{"formula": "WZrBaO6", "sg": "P312, no. 149", "xc": "CHGNet 0.3.0+D3(BJ) (machine-learned potential)", "volume [Å³ per atom]": 16}